First-principles data

At the r2SCAN level, the Y2Mg3ONSe3Br(11-3) surface in P21/m shows a H2 adsorption energy ΔE_ads in the molecular state from r2SCAN of -0.13 eV.